Computed values

barium lanthanum selenide BaLa5Se6 (C2/m) / r2SCAN+rVV10 / band centre from the Fermi level (filled shells, Se 4p) -4.33 eV
YbPd2SiP (I4mm) / r2SCAN / band centre from the Fermi level (filled shells, Si 3p) -4.14 eV / electrons per atom (filled shells, P 3p) 3.7 / band centre from the Fermi level (filled shells, P 3p) -4.36 eV
PuSe2Cl4 (P-1) / r2SCAN+rVV10 / band centre from the Fermi level (filled shells, Cl 3p) -3.16 eV
uranium cobalt antimonide U3Co3Sb4 (I-43d) / r2SCAN / band centre from the Fermi level (filled shells, Sb 5s) -9.68 eV / electrons per atom (filled shells, Sb 5p) 3.3 / band centre from the Fermi level (filled shells, Sb 5p) -3.09 eV
lanthanum zinc arsenide La3Zn2As6 (C2/m) / r2SCAN / band centre from the Fermi level (filled shells, As 4s) -10.71 eV / electrons per atom (filled shells, As 4p) 3.7 / band centre from the Fermi level (filled shells, As 4p) -2.70 eV
Sn6AsTe3Se2 (C2/m) / r2SCAN+rVV10 / band centre from the Fermi level (filled shells, Se 4p) -3.30 eV
Y6As2P3S (C2/m) / r2SCAN / band centre from the Fermi level (filled shells, P 3p) -2.99 eV / electrons per atom (filled shells, S 3p) 4.8 / band centre from the Fermi level (filled shells, S 3p) -4.76 eV
WMo2Te2S4 (P3m1) / r2SCAN+rVV10 / band centre from the Fermi level (filled shells, Te 5p) -3.64 eV / electrons per atom (filled shells, S 3p) 4.3 / band centre from the Fermi level (filled shells, S 3p) -4.70 eV